Crystal, System, Functional, Remark, Result
"4H-SiC:B (P63mc, [B] = 1.0×10²¹ cm⁻³, 2.08% of Si sites)", "ordered array of neutral impurities on hexagonal (h) sites, 4 nearest-neighbor C, pure host's r2SCAN lattice, local symmetry 3m, spin-orbit coupling neglected", LAK on r²SCAN geometries, "the same calculation in HSE06 missed its lab check; another form is close in energy, and other methods may prefer it", "calculated host band gap change from the same number of free holes alone (jellium countercharge, no dopant atoms) 0.026 eV; optical effective mass of the undoped host with the same number of holes in a jellium background 1.07 m0; unscreened ħω_p (undoped host, same hole concentration in jellium) 1.14 eV"
gallium-doped germanium (Fd-3m) with a substitutional dopant concentration of 3.4×10²⁰ cm⁻³ (0.781 at.%), "periodically repeated neutral dopants, lattice constants fixed at the undoped r2SCAN values, no SOC, L-point conduction band edge", r²SCAN, the same calculation in HSE06 missed its lab check; the band edge that is followed isn't the host's outermost in this method, "calculated host band gap change from the same number of free holes alone (jellium countercharge, no dopant atoms) 0.004 eV"
2H-MoSe2 (space group P63/mmc) doped with 2.0×10²¹ cm⁻³ chlorine occupying 6.25% of the selenium sites, "layered bulk, neutral dopants in a periodic supercell, undoped r2SCAN+rVV10 lattice parameters, without SOC", r²SCAN on r²SCAN+rVV10 geometries, the same calculation in HSE06 missed its lab check, "calculated shift in band-gap energy when the undoped host is given as many electrons, balanced by a uniform positive background charge -0.010 eV"
tin-doped P6₃mc GaN with 1.39% substitution on the gallium sublattice (6.1×10²⁰ dopant atoms/cm³), "periodically doped with neutral impurities, r2SCAN cell parameters from before doping, excluding SOC", r²SCAN, the same calculation in HSE06 missed its lab check, "calculated shift in band-gap energy when the undoped host is given as many electrons, balanced by a uniform positive background charge -0.012 eV; absorption-edge blueshift for the pristine host with as many added electrons and a uniform compensating background 1.079 eV; electron effective mass from the plasma frequency (undoped host in jellium, same n) 0.370 m0; unscreened ħω_p (undoped host, same electron count, jellium background) 1.51 eV"